DFT results

At the MACE-MPA-0 (machine-learned potential) level, the (110) surface of ZnPb in Pm-3m (7.8 Å film) shows a surface energy of 0.31 J/m².
At the EAM (force field) level, a (100)-oriented TiMo surface in Cmmm (9.4 Å thick film) shows a surface energy of 2.02 J/m².
At the EAM (force field) level, a (100)-oriented AlCu surface in C2/m (11.3 Å thick film) shows a surface energy of 1.37 J/m².
According to DFT (PBE), the (11-20) surface of InGaPAs in R3m (4.1 Å film) has a surface energy of 0.44 J/m².
According to MACE-MPA-0 (machine-learned potential), the (001) surface of BaSi in Cmcm (8.2 Å film) has a surface energy of 0.47 J/m².
According to DFT (PBE), a (10$\bar{1}$0)-oriented hexagonal close-packed Zr surface (8.3 Å thick film) (remark: doubtful: it includes the strain energy of another functional's geometry) has a surface energy of 1.78 J/m². Experimentally, Zr (α (hcp), P63/mmc) has a mean surface energy of 1.9 J/m².
At the DFT (PBE) level, a (0001)-oriented C40 NbSi$_2$ surface in P6$_2$22 (10.9 Å thick film) (remark: doubtful: it includes the strain energy of another functional's geometry) shows a surface energy of 2.27 J/m².
According to PET-OMat-S (machine-learned potential), a (001)-oriented GeO$_2$ surface in I4$_1$/amd (13.7 Å thick film) has a surface energy of 1.68 J/m².
At the DFT (PBEsol) level, a (001)-oriented Sn$_4$Ge$_3$ surface in C2/m (18.5 Å thick film) (remark: doubtful: it includes the strain energy of another functional's geometry) shows a surface energy of 0.46 J/m².
According to DFT (PBE), the (010) surface of CaZrSi2 in Amm2 (10.2 Å film) has a surface energy of 1.50 J/m².
At the EAM (force field) level, a (110)-oriented Co$_2$PdNi$_2$ surface in I4mm (5.3 Å thick film) shows a surface energy of 1.82 J/m².
According to DFT (PBE), a (010)-oriented Ta$_2$O$_5$ surface in Cmmm (13.1 Å thick film) has a surface energy of 0.59 J/m².